Calculated properties

DFT (PBEsol) run on LiNbO3-type magnesium titanate (#161), uniaxial ε_[11̄00] = +2.25%, ε⊥ = 0 (remark: doubtful) finished: mean electron effective mass = 1.94 electron masses
DFT-LDA run on Al₄Br₆CO (#160), lattice parameters set to CAl₄Cl₆O values (remark: doubtful: this method may have relaxed the cell to another structure than the given one) finished: hole mass (harmonic mean over directions) = 0.846 m_e
HSE03 run on AgGe₂Zr (#129) finished: lowest optical phonon at the zone centre (negative if imaginary) = 76.10 cm⁻¹
MS-PBEl run on β-zinc molybdate finished: calculated band gap = 2.52 eV [observed: band gap = 3.22 eV (wolframite)]